Computed values

| Compound | Space group | Case | Functional | Result |
|---|---|---|---|---|
| In₃P₂Sb | Imm2, no. 44 | - | GGA-PBEsol | volume 28 Å³/atom |
| MoCuAl₄ | I4/mmm, no. 139 | lattice parameters set to TiCuAl₄ values | SCAN | density of states within about 0.2 eV of the Fermi level 0.153 states/eV per atom |
| Cs2N3Br | P4/mbm | - | r²SCAN | calculated band gap 4.5 eV |
| HfTiMnAu | P4mm, no. 99 | - | PET-OMat-S (machine-learned potential) | lowest optical phonon at the zone centre (negative if imaginary) 69.61 cm⁻¹ |
| PNS | P3₂, no. 145 | - | AFQMC | cohesive energy 3.867 eV/atom |
| Rh₃CuIn₄ | P4/mmm, no. 123 | - | GGA-PBEsol | calculated band gap 0.0 eV |
| ZrAuZn₄ | P6/mmm, no. 191 | - | r²SCAN+SOC | density of states within about 0.2 eV of the Fermi level 0.382 states/eV per atom |
| Cd₂Pb₂SeTe₃ | R3m, no. 160 | - | DFT-LDA | energy of formation -0.2 eV/atom |